First-principles data

| formula | case | method | remark | result |
|---|---|---|---|---|
| initially bare rutile GeO2(110), after replacing 0.9 O per nm² by S | cell area 1.07 nm² | RPBE//r2SCAN+rVV10 | sensitive to the slab's thickness | modification-induced vacuum level shift, measured against the potential deep inside the slab 0.01 eV |
| elementary step MoO₂I₂* → MoO₂I* + I* on NH-covered Mo(110) with 10.7 preadsorbed NH per nm² | A = 1.12 nm² | rev-vdW-DF2 | the layer rearranges into a higher form than its reference, and a lower one may exist | transition-state Mo–I bond length for the bond being broken 4.36 Å; ν_imag of the transition state (magnitude, slab frozen) 20 cm^-1; net QTAIM charge on the adsorbate in the transition state -1.76 e; ΔZPE‡ (forward) -0.03 eV |